r2SCAN with semicore states gives an O atom (bonded to 1 In, 1 Ga and 1 Zn at 1.84 to 2.22 Å) in a-InGaZnO4 cooled at a rate of 3 × 10¹² K/s (quenched sample no. 3, free of defects) (remark: such values missed their lab check; a learned potential made the glass) a ¹⁷O quadrupole coupling C_Q (eQV_zz/h) of -2.86 MHz.